Calculated properties

Task: estimate the optB86b-vdW result for the (110) surface of zincblende SiGe (d_slab = 21.8 Å, hydrogen termination).
Answer: electron affinity χ 3.76 eV

Q: What does HSE06@PBE give for a sheet of ZrSn3S8 [P2/m] (2 layers)?
A: The electron affinity χ is 5.47 eV.